MoWSi4 (P4/nmm) (-1% biaxial strain in the (001) plane) was studied in TM, where its density of states within about 0.4 eV of the Fermi level equals 0.111 states/eV per atom, its energy relative to the unstrained cell equals 4.700 meV/atom and its mean in-plane stress, positive in tension equals -5.536 GPa.
Within SG4, In2ScBN4 (R3m) is found to have a hole mass (harmonic mean over directions) of 0.582 m_e.
C10H10FeN4O10 (P-1) (at p = 1.5 GPa) was studied in mTASK, where its net magnetic moment equals 0.11 μB per atom.
Within PBEsol+DMFT, Co4Ni3Al (P2/m) is found to have a largest lasting moment of a d shell in the paramagnet of 1.074 μB, a largest instantaneous moment of a d shell of 1.684 μB and a mass enhancement of the quasiparticles of 2.246.